Calculated properties

InAlY$_{2}$O$_{6}$ [Cm, monoclinic], (100)-plane biaxial strain: -3% | HSE06 | largest O–ligand distance in the first coordination shell 2.338 Å | out-of-plane strain ε$_{⊥}$ for the (100) orientation 3.003 %
PtPdSr$_{2}$P$_{2}$ [Pc, monoclinic] | r²SCAN | theoretical density 6.915 g/cm³ | average nearest-neighbor distance 2.657 Å | lattice parameter a 5.992 Å | length of lattice vector b 5.993 Å | c 7.799 Å | lattice parameter β (conventional cell) 112.5 deg
NbTa$_{3}$N$_{4}$ [P$\bar{6}$m2, hexagonal] | PET-MAD-S 1.6 (machine-learned potential) | wavenumber of the lowest-lying optical phonon at the Brillouin zone centre (negative if imaginary) 97.96 cm-1
Zr3CoPtNiAl3 [P-6] | MACE-MPA-0 (machine-learned potential) | bulk modulus B 138 GPa
cubic monocalcium silicate perovskite, under uniaxial strain of +2% in the [001] direction, other dimensions fixed | AK13 | average high-frequency dielectric constant 3.491 | orientationally averaged refractive index in the long-wavelength limit 1.868 | birefringence (n$_{e}$ − n$_{o}$) 0.008 [experiment: unstrained CaSiO3 (pseudowollastonite): refractive index = 1.615 (at 589 nm, anisotropic crystal); unstrained CaSiO3 (wollastonite, P-1): size of the birefringence = 0.014 (at 589 nm, gamma minus alpha)]
Nb$_{3}$Se [Pm$\bar{3}$n, cubic] | HSE06 | wavenumber of the lowest-lying optical phonon at the Brillouin zone centre (negative if imaginary) 114.8 cm-1
Cd$_{5}$S$_{3}$Te$_{2}$ [I$\bar{4}$m2, tetragonal] | PET-OMAD-S+D3(BJ) (machine-learned potential) | c$_{44}$ 20.27 GPa | ν$_{H}$ 0.382 | aggregate compressional wave velocity V$_{P}$ 3.668 km s⁻¹ | transverse elastic wave velocity in the polycrystal 1.604 km s⁻¹ | elastic Debye temperature θ$_{D}$ 179.0 K
GaIn$_{4}$P$_{3}$As$_{2}$ [R3m, rhombohedral] | N12 | E$_{form}$ -0.18 eV per atom
AlInSc$_{2}$N$_{4}$ [Pm, monoclinic], (010)-plane biaxial strain: +1% | PET-OMAD-S (machine-learned potential) | volume 13.5 Å³ per atom
V$_{2}$Hf$_{3}$CN$_{4}$ [P3m1, trigonal] | r²SCAN | magnetic moment 0.27 μB/atom
TiBr2 [R3m] | rVV10 (remark: without LO-TO splitting) | top zone-centre optical mode 306 cm-1
Ga$_{2}$NP [P3m1, trigonal] | PBEsol+D3(BJ) | volume 15.6 Å³ per atom
Ru$_{3}$NbTaTi [P3m1, trigonal] | PET-MAD-S 1.6 (machine-learned potential) | wavenumber of the lowest-lying optical phonon at the Brillouin zone centre (negative if imaginary) 123.3 cm-1
Ba$_{3}$GeN [Pm$\bar{3}$m, cubic] | optB88-vdW | density of states N(E) averaged over approximately E$_{F}$ ± 0.2 eV 1.397 states/eV per atom
VSiC$_{2}$ [Pmn2$_{1}$, orthorhombic] | PBEsol | volume 10.8 Å³ per atom
In$_{3}$AlP$_{3}$Bi [R3m, rhombohedral] | LDA (remark: doubtful: it includes the strain energy of another functional's geometry) | E$_{form}$ -0.15 eV per atom